First-principles data

Task: estimate the LAK on r²SCAN geometries result for an O atom (bonded to 1 In, 1 Ga and 1 Zn; 3.28 Å from the defect) at an O vacancy (charge +2; the missing O was bonded to 1 In, 1 Ga and 2 Zn; nearest metals Ga at 1.9 Å, Zn at 2.3 Å, Zn at 2.3 Å, In at 2.8 Å and Zn at 3.4 Å) in amorphous In-Ga-Zn oxide (In:Ga:Zn = 1:3:2) (remark: such values missed their lab check; a learned potential made the glass).
Answer: ¹⁷O QCC (C_Q) 4.59 MHz

Task: estimate the r2SCAN result for Cl trapped at a vacancy of Si in Pd2Si (P-62m) (the lowest of the inequivalent Si sites, Cl next to 9 Pd).
Answer: q_Bader(Cl) -0.48 e and volume of the Cl atom's Bader basin 16.6 Å3

Q: What does r2SCAN give for Si on In's site next to a vacancy of In in zinc-blende InP (F-43m) (charge -1, C1 symmetry, local vibrational mode: the 6th highest of 7, in a phonon gap)?
A: The mode kinetic energy fraction on the defect Si is 0.29, the higher of the kinetic energy distribution (KED) fractions for the 2 phosphorus atoms 2.34 Å from the defect's silicon is 0.23, the fraction of the mode's kinetic energy on a P atom 2.32 Å from the defect's Si atom is 0.10, the fraction of the mode's kinetic energy on a P atom 2.25 Å from the defect's Si atom is 0.05, the kinetic energy fraction of the mode localized on the smaller contributor of the 2 P neighbors at 2.34 Å from the defect Si is 0.04 and the fractional contribution to the mode kinetic energy from an In atom in the neighbourhood of the defect is 0.03.

Task: estimate the CCSD(T)//ωB97X-D3(BJ) result for gas-phase loss of THF from SbCl3(thf) (thf: tetrahydrofuran) (remark: not checked against measurements).
Answer: energy required to break the bond at T = 0 K 0.46 eV

Task: estimate the PBEsol result for the band of the wag of NH2 bonded to Si (the lower in wavenumber of 2 such; one mode per cell) at the reacting site after the step N-H* + SiMe3(NMe2) → N-SiMe3* + HNMe2 on Si(100)-(2×1) surface made up of H–Si–Si–NH2 dimers with all NH2 groups on one side of the row (computational cell 1.2 nm² in area) (remark: not checked against measurements; the product may have lower forms).
Answer: IR band intensity per simulation cell (electric field along the surface normal) 13 km/mol

Task: estimate the optB88-vdW on rev-vdW-DF2 geometries result for an ordered monolayer of the carboxylic acid C12H25NO2 (R-COOH → RCOO* + H*, R = 11-aminoundecyl, H* on a surface anion) on bare monoclinic HfO2(-111) (remark: not checked against measurements; a small difference, which magnifies errors).
Answer: ΔE per added molecule (2.29 → 4.58 molecules/nm², ΔE < 0 favorable) -3.2 eV

Task: estimate the PBEsol on HSE06 geometries result for the Mn_Zr defect in monoclinic O2Zr (charge +2, spin 1/2, about C1 symmetry, nucleus: O with 3 Zr at 2.06 to 2.14 Å, 5.3 Å from the atom with the most spin) (remark: the ground state is unsure; may be spin-contaminated).
Answer: isotropic part of the ¹⁷O hyperfine tensor 6.78 MHz, ¹⁷O dipolar hyperfine coupling T (A∥ = a_iso + 2T) 13.8 MHz, ¹⁷O quadrupole coupling constant -0.91 MHz and integrated spin magnetization in the atom's Voronoi volume -0.091 electrons

Task: estimate the r2SCAN result for an extra Rb atom in porous OSG (SiCOH) with CH3:Si = 2:3 (q = +1 e, averaged over the simulation cells) (remark: the glass is a bond-switching model).
Answer: Bader charge of Rb at the migration saddle point 0.93 e, total magnetic moment at the transition state of migration 0.0 Bohr magnetons, Rb nearest-neighbor distance at the top of the migration barrier 2.82 Å and strain energy of the amorphous host at the migration saddle point 0.33 eV

Q: What does ωB97M-V//r²SCAN+rVV10 give for the etch step (*O)2Si(OH)2 + HF(g) + NH3(g) → (*O)SiF(OH)2 + *OH + NH3(g) (HF breaking the Si-O back bond, with NH3 as the proton's relay) on amorphous SiO2 surface bearing 4.1 OH per square nanometre (four-coordinate silicon site, initial bond distances to oxygen 1.60, 1.63, 1.64 and 1.64 Å, 1.45 nm² cell) (remark: r2SCAN+rVV10 missed its lab check on barriers; a higher saddle may lie on the way; one patch of a glass that a learned potential made; one site of one small amorphous model; the saddle covers only a later part of the step; the surface is metastable, as it has a lower form)?
A: The activation barrier relative to the adsorbed state is 0.57 eV and the TS energy relative to separated reactants is -1.05 eV.

Q: What does HSE06 give for H on Se's site in MgZn3Se4 (P-43m) (an ordered alloy) (remark: this method missed its lab check)?
A: The maximum stable charge state is 1 e and the minimum stable charge state is -1 e.

Q: What does collision-limit rate theory on PW6B95-D3(BJ)//ωB97X-D3(BJ) give for gas-phase ligand exchange between YCl3 and Zn(C2H5)2 to form Y(C2H5)Cl2 and Zn(C2H5)Cl (remark: not checked against measurements; no saddle was found, and the real rate may be far lower)?
A: The log10 of an upper bound on the high-pressure-limit rate coefficient in cm³ molecule⁻¹ s⁻¹ at 100 °C is -17.4, the log10 of an upper bound on the high-pressure-limit rate coefficient in cm³ molecule⁻¹ s⁻¹ at 200 °C is -15.6, the log10 of an upper bound on the high-pressure-limit rate coefficient in cm³ molecule⁻¹ s⁻¹ at 300 °C is -14.4 and the log10 of an upper bound on the high-pressure-limit rate coefficient in cm³ molecule⁻¹ s⁻¹ at 400 °C is -13.6.

Task: estimate the DD-r²SCAN result for the As_C–Va_C pair in C (Fd-3m) (spin state with total moment 2 μB for defect charge +1 and 1 μB for defect charge 0) (remark: such values missed their lab check).
Answer: 0 K emission peak width (FWHM) for capture of a VBM hole by the 0 charge state 0.23 eV

Q: What does DD-r²SCAN give for the Al_Zn–Li_Zn pair in GaInO4Zn (P2/m) (ordered cation arrangement, net magnetization 1 μB (q = +1), 0 μB (q = 0)) (remark: such barriers missed their lab check, and real ones can be far lower)?
A: The classical electron trapping barrier from configuration-coordinate potential energy curves, defect charge +1 before capture is 0.72 eV.

Task: estimate the DD-PBE0 on HSE06 geometries result for Si on As's site next to Si on As's site in zinc-blende GaAs (F-43m) (charge -1, spin 1/2, about C2v symmetry, nucleus: As with 4 Ga at 2.45 to 2.46 Å, 4.01 Å from the atom with the most spin, mean of 2 alike) (remark: probably depends on the cell's size; rough, as it's sensitive to the k-mesh; the isotropic part lacks core polarization).
Answer: Fermi contact hyperfine constant of ⁷⁵As -7.30 MHz and axial component T of the As-75 hyperfine tensor (A∥ = a_iso + 2T) 6.37 MHz

Q: What does r2SCAN give for a Ga atom (neighbours O at 1.83, 1.86 and 1.96 Å; nearest metal Ga at 2.72 Å; 2.26 Å from the defect) with the most spin in its sphere at an O vacancy holding one H (charge 0; as H on metal; the missing O was bonded to 2 Ga and 1 Zn; nearest metals Ga at 1.7 Å, Zn at 1.9 Å, Ga at 2.3 Å, Zn at 3.0 Å and In at 3.4 Å) in amorphous InGaZnO_x (In/Ga/Zn molar ratio 2/1/2) (remark: a learned potential made the glass; it may ionize in a larger cell; this form is never the stable one in HSE06)?
A: The local s spin magnetization inside the PAW sphere is 0.148 electrons, the p-electron spin moment of the atom within its PAW sphere is 0.115 electrons and the d contribution to the atomic spin moment inside the PAW sphere is -0.001 electrons.

Q: What does binary-encounter-Bethe (BEB) theory on Hartree-Fock orbitals with an ωB97M-V threshold give for gaseous TiCpMe2 (name: (cyclopentadienyl)dimethyltitanium) (remark: not checked against measurements)?
A: The Maxwellian-averaged ionization rate coefficient at an electron temperature of 2 eV is 8.2e-16 m³/s, the Maxwellian-averaged ionization rate coefficient at an electron temperature of 3 eV is 5.5e-15 m³/s and the Maxwellian-averaged ionization rate coefficient at an electron temperature of 5 eV is 3.1e-14 m³/s.

Task: estimate the LAK on r²SCAN geometries result for an O atom (bonded to 3 In and 1 Zn; 3.39 Å from the defect) at an O vacancy (charge 0; the missing O was bonded to 1 In and 3 Zn; nearest metals In at 2.1 Å, Zn at 2.2 Å, Zn at 2.5 Å, Zn at 2.7 Å and Zn at 3.1 Å) in amorphous indium zinc oxide with an atomic In:Zn ratio of 1:5 (remark: such values missed their lab check; a learned potential made the glass; it may ionize in a larger cell; the sign means little, as η is near 1).
Answer: ¹⁷O QCC (C_Q) 2.26 MHz

Q: What does r²SCAN with HSE06 band edges give for the Fe_Pb defect in O6Pb2TiZr (R3m) (3a site, CN = 9 (O), d_avg = 2.77 Å) (remark: not converged with the cell's size; a lower state may be missing; less sure for a partly filled d or f shell; the carriers may be the host's own; a charge may not be stable; the host's gap is unsure; this method missed its lab check)?
A: The (-/2-) charge transition level above the VBM is 3.54 eV and the (-/2-) charge transition level below the CBM is 0.34 eV.

Q: What does r²SCAN+rVV10 give for a gain peak (mostly the antisymmetric C-H stretch of CH3 bonded to C) in the infrared difference spectrum (after less before, reacting groups only, field normal to the surface, 20 cm-1 line width) of the step N-H* + Mo(NtBu)2(NMe2)2 → N-Mo(NtBu)2(NMe2)* + HNMe2 on β-Si3N4(0001) (NH2: 6.0 nm⁻², NH: 6.0 nm⁻²) (computational cell 1.5 nm² in area) (remark: such values missed their lab check in r2SCAN+rVV10; the product may have lower forms)?
A: The ω_harm is 3097 1/cm.

Task: estimate the detailed balance with unit sticking on optB88-vdW//rev-vdW-DF2 result for Ru(CO)5* on Ru(0001) (remark: the same calculation in rev-vdW-DF2 missed its lab check on binding energies; a ligand is bound by another atom than usual; some starts fell apart, so it may be short-lived).
Answer: desorption rate constant at 200 °C, log10(k/s⁻¹) -26.4, desorption rate constant at 300 °C, log10(k/s⁻¹) -18.4 and desorption rate constant at 400 °C, log10(k/s⁻¹) -12.8

Task: estimate the harmonic transition-state theory on optB88-vdW//rev-vdW-DF2 result for the reaction HCOOH* → HCO* + OH* on Mo(110) precovered with 2.3 (EtCp) per nm² (1.75 nm² cell) (remark: the same calculation in rev-vdW-DF2 missed its lab check on clean surfaces' barriers; any barrier to entering the layer is left out).
Answer: log10 of the reactive sticking probability at 300 °C, assuming no blocking by the layer 0.0

Task: estimate the r²SCAN+rVV10 result for layered hexagonal ZnO, held flat, with Sn substituted on 2.08% of cation sites and 2.08% of cation sites left vacant for charge compensation (zero stress, one Zn46SnO48 special quasirandom structure (SQS)).
Answer: effective coordination number of Zn 4.3, mean interatomic distance from Zn to its bonded neighbors 2.017 Å, effective coordination number of Sn 5.0, mean interatomic distance from Sn to its bonded neighbors 2.005 Å, effective coordination number of O 4.2 and mean interatomic distance from O to its bonded neighbors 2.017 Å

Q: What does vdW-DF2 give for MoO2Cl2 adsorbed on the clean Cu(110) surface (molecular adsorption, coverage 0.93 nm⁻²) (remark: partly dissociated, with a bond stretched by over 18%; at best metastable, as a reacted form is lower in r2SCAN+rVV10)?
A: The shortest interfacial Mo-Cu bond, adsorbate Mo to substrate Cu is 2.81 Å.

Q: What does HSE06 on r²SCAN geometries give for an O atom (bonded to 2 In and 1 Ga; 3.20 Å from the defect) at an O vacancy holding one H (charge +1; as H on metal; the missing O was bonded to 1 In and 2 Ga; nearest metals Ga at 1.9 Å, Ga at 1.9 Å, In at 2.4 Å, In at 3.4 Å and Ga at 3.5 Å) in amorphous indium gallium oxide with an atomic In:Ga ratio of 1:1 (remark: such values missed their lab check; a learned potential made the glass)?
A: The ¹⁷O QCC (C_Q) is 6.17 MHz.

Task: estimate the LDA result for polar orthorhombic (Pca21) ZrO2 with Si on 3.12% of the cation sites and Sn on 3.12% of the cation sites (stress-free, one quasi-random Zr30SiSnO64 cell, uniform polarization reversal through the tetragonal structure) (remark: not checked against measurements).
Answer: ferroelectric switching energy barrier 15.1 meV per formula unit, energy of the switched state relative to the initial state, with the dopant sites unchanged 9.8 meV per formula unit and Ps = ΔP/2 along the c axis 46.1 μC/cm²

Q: What does r²SCAN+rVV10 give for an m-ZrO2 (001) slab in vacuum (P21/c, 6 cation layers) (2×1 supercell, non-passivated, 2 Nd_Zr and 1 V_O in each 54 Å² cell, dopants placed in the outermost cation layer) (remark: this method missed its lab check; includes a lasting rearrangement of the host; the doped film is only metastable with the dopants in the middle; includes a rearrangement of a face with the dopants in the middle)?
A: The dopant segregation energy referenced to the mid-film site, negative when segregation is favored is -0.664 eV per Nd.

Q: What does B3LYP-D4/C-PCM give for the aqueous cleavage of the Si-O bond of SiH2(GeH3)-OH (a cluster model of SiGe) by water (3 further explicit waters, in pure water, associative path) (remark: this method missed its lab check)?
A: The Gibbs free energy increase at 25 °C between the two points that define the ωB97M-V barrier is 98.7 kJ mol⁻¹.

Q: What does ωB97M-V/C-PCM//B3LYP-D4 give for the aqueous cleavage of the Ge-Ge bond of Ge(OGeH3)(GeH3)2-GeH3 (a cluster model of germanium under its native oxide) by water (3 further explicit waters, in pure water, associative path) (remark: this method missed its lab check; ωB97M-V's barriers for Ge and SiGe are far above those from measured etch rates)?
A: The Gibbs energy of activation at 25 °C taken as the largest increase from the reactants or any preceding minimum is 152.8 kJ mol⁻¹ and the per-bond log10 TST rate (rate in s⁻¹) in water alone at T = 25 °C is -14.0.

Task: estimate the RPBE on rescaled r²SCAN geometries result for an isolated [100] nanowire with a diameter of 1.02 nm, made of Al3Ti (I4/mmm) (D0_22, 20-atom repeat unit (Al15Ti5)) (remark: this method missed its lab check on elements' work functions).
Answer: workfunction ϕ 3.91 eV

Task: estimate the HSE06 at r²SCAN's lattice result for Zn on Ga's site next to interstitial F in wurtzite GaN (P63mc) (charge -1, Cs symmetry, local vibrational mode: the 3rd highest of 6, mostly of atoms other than the defect's F) (remark: may lie within the host's longitudinal optical band).
Answer: harmonic vibrational wavenumber 753 1/cm

Task: estimate the HSE06 result for the Na_Ti defect in rhombohedral BaO3Ti (remark: the host's gap is unsure).
Answer: (-/3-) charge transition level above the VBM 1.14 eV and (-/3-) charge transition level below the CBM 3.02 eV

Task: estimate the DD-PBE0 on HSE06 geometries result for the Ti_Si–H_i pair in 4H-CSi (P63mc) (4H polytype, charge 0, spin 1/2, on the quasi-cubic site of Si, about Cs symmetry, nucleus: C with 4 Si at 1.89 to 1.91 Å, 5.15 Å from the atom with the most spin) (remark: this charge is never the stable one).
Answer: isotropic ¹³C hyperfine coupling constant 9.74 MHz, ¹³C anisotropic hyperfine parameter b (A∥ = a + 2b) 1.12 MHz and integrated spin magnetization in the atom's Voronoi volume 0.011 electrons